Formula & Symmetry & Case & Method & Remark & Result \\
\hline
ScSiSe3 & - & Tl substituting for Si in a sheet, 1 in 8 & DFT (r2SCAN) & - & E$_{vac}$ − E$_{VBM}$ 5.96 eV \\
SrLa$_{2}$RuO$_{6}$ & R-3 & neutral O vacancy, 30 atoms/cell & hybrid DFT (HSE06) & - & largest displacement of a host atom 0.444 Å \\
Sc$_{3}$Au$_{2}$Al$_{4}$ & C2/m & - & r2SCAN+SOC & - & formation energy from the elements -0.72 eV atom⁻¹ \\
MgCo$_{2}$As$_{2}$ & Fmmm & - & MACE-MPA-0 (machine-learned potential) & - & volume 15.3 Å3/atom \\
Y$_{8}$Ge$_{5}$S & I-4 & As-for-Ge substitution (site 2 of 2), site fraction 1/10 & hybrid DFT (HSE06) & doubtful: the cells may differ in a second way, such as a distortion that only some of them made, so their differences needn't come from the stated change & near-Fermi-level density of states (DOS, window half-width ≈ 0.4 eV) 0.597 states/eV per atom \\
Zr$_{2}$RuRh & Amm2 & - & r2SCAN+rVV10 & doubtful: the cell and its end members may not have kept one structure & formation energy referenced to the Cmcm phases of ZrRh and ZrRu -19.63 meV per atom \\
Mg$_{3}$Sc$_{3}$Pd$_{2}$Au & - & thin (10-10)-oriented layer, film thickness ~12 Å, plane indexed on the ordered lattice, Ca replacing the outermost Mg atoms & DFT (r2SCAN) & - & near-Fermi-level density of states (DOS, window half-width ≈ 0.2 eV) 0.796 states/eV per atom \\
Sr$_{6}$InAl(100) surface & I4/mmm & 8.6-Å-thick slab & DFT (r2SCAN) & - & work function φ 2.79 eV \\
Zr$_{3}$N$_{2}$(100) surface & Immm & 9.8-Å-thick slab & TM & doubtful: it includes the strain energy of another functional's geometry & surface energy γ 2.86 J m⁻² \\
B$_{3}$N$_{2}$As & P3m1 & neutral B-on-As antisite defect (site 1 of 2), 48-atom supercell, referenced to the pure elements & hybrid DFT (HSE06) & doubtful: it includes the strain energy of another functional's geometry & defect formation enthalpy ΔH$_{f}$ -2.71 eV \\
Hf3Pd2Al7 & C2/m & neutral Hf vacancy (20-fold site), 36-atom cell & DFT (PBEsol) & doubtful: it relaxed to a cell whose proportions differ from the given one's by over 8% & near-Fermi-level density of states (DOS, window half-width ≈ 0.4 eV) 0.394 states/eV per atom \\
ZrTi3N2 & Amm2 & - & DFT (r2SCAN) & - & volume 13.2 Å3/atom \\